DFT results

MnFeS2 (space group Pmn21) by r2SCAN meta-GGA → volume 21 Å³ per atom
(PCl3)(POCl2F) (space group P-1) by r²SCAN+D4 → volume 25 Å³ per atom
SrLuCuTe3 (space group Cmcm) by r2SCAN meta-GGA → formation energy -1.4 eV per atom
manganese tribromide (space group P-1) by r²SCAN+rVV10 → net magnetic moment 0.0 μB per atom
NaInSn2 (space group P212121) by r2SCAN meta-GGA → volume 30 Å³ per atom
Ta3MoB4 (space group Pmm2) by DFT (PBE) → formation energy -0.7 eV per atom
magnesium cobalt hydride (space group I4mm), gap: HSE06, wavelength: 589, thickness: 500 by an independent-particle absorption spectrum (r²SCAN, shifted to HSE06's gap) → calculated height of the onset of absorption above the band gap 1.62 eV, spread of the onset of absorption between polarisations 0.07 eV, absorption coefficient at 589 nm 0.00 per μm, limiting solar efficiency of a film 500 nm thick 2.8 %, refractive index at 589 nm 2.67, birefringence at 589 nm 0.494
LaWN3 (space group Pna21) by r²SCANh → formation energy -1.2 eV per atom
Th4Pa3Tc3 (space group P63mc) by r2SCAN meta-GGA → density 12.47 g/cm³, energy above competing phases -4 meV/atom, cohesive energy 6.37 eV/atom, states at Fermi level 1.16 per eV per atom
ErZnF5 (space group P21/m) by r2SCAN meta-GGA → density 6.07 g/cm³, energy above competing phases 65 meV/atom
copper cobaltite (space group I41/amd) by r2SCAN meta-GGA → formation energy -1.2 eV per atom
Hf2NbO5N (space group Pc) by HSE06 hybrid DFT → net magnetic moment 0.0 μB per atom
MoBr2F (space group Pmmn) by r²SCAN+rVV10 → largest atomic moment 1.09 μB, magnetisation 0.24 T
magnesium superoxide (space group I41/a) by r2SCAN meta-GGA (remark: the magnetic order is undecided) → net magnetic moment 0.0 μB per atom
Co4NiCu (space group P-6) by r2SCAN meta-GGA → calculated band gap 0.0 eV
LiWCl6 (space group R3) by r2SCAN meta-GGA → Bader charge of Cl -0.54 e
La12Ru2Ag5 (space group Immm) by r2SCAN meta-GGA → density 6.97 g/cm³, energy above competing phases 48 meV/atom, cohesive energy 4.12 eV/atom, states at Fermi level 0.80 per eV per atom
nickel tungstate (space group I41md) by r²SCAN+U → formation energy -1.9 eV per atom [expt.: NiWO4 (P2/c): formation enthalpy -1.9482 eV/atom (298 K)]
yttrium orthoferrite (space group R3c) by r²SCAN+U → calculated band gap 3.0 eV [expt.: YFeO3 (Pnma): band gap 2.6 eV (n-type electrode)]
Hg3O2F2 (space group P-1) by r²SCAN+D4 → volume 17 Å³ per atom
GdNi3IrB (space group P6/mmm) by r2SCAN meta-GGA (remark: the magnetic order is undecided) → net magnetic moment 1.1 μB per atom
Y4Hf3O12 (space group P-1) by DFT (PBE) → density 7.07 g/cm³, energy above competing phases -29 meV/atom, cohesive energy 7.42 eV/atom
DyMg7 (space group R-3m) by DFT (PBE) → shear modulus 12 GPa, Young's modulus 33 GPa
NiAs2O6 (space group P-31m) by DFT (PBE) → calculated band gap 1.5 eV
Na2LaBiS4 (space group I-4m2) by HSE06 with spin-orbit coupling → calculated band gap 0.4 eV
RbFeTi2O6 (space group Immm) by r2SCAN meta-GGA → largest atomic moment 3.77 μB, magnetisation 0.00 T, lead of parallel spins over the best other order -108.7 meV per magnetic atom
Mn2CoSi (space group Pnma) by r²SCAN+rVV10 → volume 12 Å³ per atom
LiMn2TaO6 (space group R3) by r2SCAN meta-GGA → density 6.24 g/cm³, energy above competing phases 33 meV/atom, cohesive energy 5.78 eV/atom
AgCoF5 (space group C2/c) by r2SCAN meta-GGA → largest atomic moment 2.95 μB, magnetisation 0.00 T, lead of parallel spins over the best other order -34 meV per magnetic atom
La2Pt (space group R-3m) by r2SCAN meta-GGA → shear modulus 10 GPa, Young's modulus 27 GPa
RbLiBeF4 (space group P31c) by r2SCAN meta-GGA → net magnetic moment 0.0 μB per atom
Sr2C6(CO3)F2 (space group Amm2) by r²SCAN+rVV10 → bulk modulus 73 GPa